Computed values

Q: What does r²SCAN give for hexagonal Re1 Si12 Ti3 W2 in P6422, no. 181?
A: The G-modulus is 156 GPa and the Young's modulus is 369 GPa.

Task: estimate the HSE06 result for perovskite SrBiO3.
Answer: calculated smallest direct gap 2.26 eV, ρ 7.45 g/cm³ and signed distance to the hull of all other phases (positive above) 11 meV per atom

Q: What does r²SCAN give for hexagonal B1 O3 P1 Sr3 in P63/mmc, no. 194?
A: The G-modulus is 41 GPa and the Young's modulus is 101 GPa.

Task: estimate the r²SCAN+rVV10 result for tetragonal Lu2 P1 Se1 in P4/mmm, no. 123.
Answer: bulk modulus K 99 GPa